TiGe<sub>2</sub> (I4/mmm, No. 139) by HSE06 -> density of states within about 0.2 eV of the Fermi level 0.701 states/eV per atom, mean Fermi velocity 5.470 10⁵ m/s
Nb5Cr (Cmmm) by LDA (VWN) (remark: doubtful: the average over energy may be far from the value at the Fermi level itself, and can even change the other way) -> density of states within about 0.2 eV of the Fermi level 1.268 states/eV per atom
MnIn (P6/mmm), +2% uniaxial strain along [11-20], other dimensions held by PBEsol -> density of states within about 0.2 eV of the Fermi level 1.057 states/eV per atom, spin polarisation near the Fermi level -57.35 %, largest spin moment on one atom 2.959 μB, energy relative to the unstrained cell 3.008 meV/atom, uniaxial stress, positive in tension 2.454 GPa
CaLiPb (I4/mmm) by r2SCAN -> density of states within about 0.2 eV of the Fermi level 0.607 states/eV per atom
HfNbV2C4 (P2/m), on the lattice of HfNbTi2C4 by v2-sregTM -> density of states within about 0.2 eV of the Fermi level 0.494 states/eV per atom
ordered Ba<sub>0.5</sub>Sr<sub>0.5</sub>F (R-3m, No. 166), +3% biaxial strain in the (0001) plane by optB86b-vdW -> density of states within about 0.2 eV of the Fermi level 0.261 states/eV per atom, mean Fermi velocity 2.649 10⁵ m/s, energy relative to the unstrained cell 9.549 meV/atom, mean in-plane stress, positive in tension 1.869 GPa
CuAl<sub>7</sub> (P4/mmm, No. 123) by r2SCAN+SOC (remark: doubtful) -> density of states within about 0.2 eV of the Fermi level 0.336 states/eV per atom
Zr<sub>2</sub>AuAg (P4mm, No. 99) by TM -> density of states within about 0.2 eV of the Fermi level 0.550 states/eV per atom, mean Fermi velocity 4.736 10⁵ m/s
ZrNbSb (I4/mmm, No. 139) by PBEsol -> density of states within about 0.2 eV of the Fermi level 0.570 states/eV per atom
TaPt<sub>5</sub> (C2/m, No. 12), +3% biaxial strain in the (001) plane by r2SCAN+SOC -> density of states within about 0.2 eV of the Fermi level 0.612 states/eV per atom, energy relative to the unstrained cell 28.73 meV/atom, mean in-plane stress, positive in tension 9.535 GPa
ordered MoGe<sub>0.25</sub>Sn<sub>0.75</sub> (P-6m2, No. 187) by PBEsol -> density of states within about 0.2 eV of the Fermi level 0.727 states/eV per atom, shear modulus (Hill average) 77.99 GPa, Young's modulus (Hill average) 202.0 GPa, Poisson's ratio (Hill average) 0.295, longitudinal speed of sound in a polycrystal 5.295 km/s, transverse speed of sound in a polycrystal 2.856 km/s
Sr<sub>2</sub>Zn (I4/mcm, No. 140) by HSE06 -> density of states within about 0.2 eV of the Fermi level 0.829 states/eV per atom
ordered TiTa<sub>0.5</sub>Nb<sub>0.5</sub>N<sub>2</sub> (P3m1, No. 156) by HSE06 -> density of states within about 0.2 eV of the Fermi level 0.261 states/eV per atom
Ta<sub>4</sub>Ru<sub>3</sub>Al (P4/mmm, No. 123) by HISS -> density of states within about 0.2 eV of the Fermi level 0.395 states/eV per atom
ZrMn<sub>2</sub> (I4/mmm, No. 139) by SCAN -> density of states within about 0.2 eV of the Fermi level 1.052 states/eV per atom, mean Fermi velocity 3.092 10⁵ m/s
YNiCuSi<sub>2</sub> (I-4m2, No. 119) by BLYP -> density of states within about 0.2 eV of the Fermi level 0.404 states/eV per atom
Pt<sub>2</sub>Sn (I4/mmm, No. 139) by LDA -> density of states within about 0.2 eV of the Fermi level 0.353 states/eV per atom, mean Fermi velocity 10.27 10⁵ m/s
Cd<sub>2</sub>PtAg (P4/mmm, No. 123), on the lattice of Mg2PtAg by rev-vdW-DF2 -> density of states within about 0.2 eV of the Fermi level 0.306 states/eV per atom, mean Fermi velocity 10.12 10⁵ m/s
ZrPtAg (I4mm, No. 107) by PBEsol+SOC -> density of states within about 0.2 eV of the Fermi level 0.409 states/eV per atom
Sb2AlP2As (P-3m1) by optB86b-vdW (remark: doubtful: the k-mesh, or the interpolation on it, may be too coarse) -> density of states within about 0.2 eV of the Fermi level 0.381 states/eV per atom
AgAlIn<sub>2</sub> (Amm2, No. 38) by PBEsol -> density of states within about 0.2 eV of the Fermi level 0.382 states/eV per atom, mean Fermi velocity 10.97 10⁵ m/s, shear modulus (Hill average) 14.48 GPa, Young's modulus (Hill average) 40.14 GPa, Drude plasma energy (mean over directions) 8.046 eV, resistivity times mean free path, ρλ (mean over directions) 9.414 10⁻¹⁶ Ω m²
TaNb<sub>2</sub>Si<sub>2</sub> (P4/mbm, No. 127) by AM05 -> density of states within about 0.2 eV of the Fermi level 0.617 states/eV per atom
NiSiGe (F-43m, No. 216), on the lattice of NiAlGe by r2SCAN -> density of states within about 0.2 eV of the Fermi level 0.312 states/eV per atom, mean Fermi velocity 7.729 10⁵ m/s, largest spin moment on one atom 0.000 μB, Drude plasma energy (mean over directions) 6.179 eV, resistivity times mean free path, ρλ (mean over directions) 11.47 10⁻¹⁶ Ω m²
antiperovskite Ti<sub>3</sub>AlC, +2.4% biaxial strain in the (001) plane, other dimensions held by TPSS -> density of states within about 0.2 eV of the Fermi level 0.655 states/eV per atom, energy relative to the unstrained cell 17.66 meV/atom, mean in-plane stress, positive in tension 8.583 GPa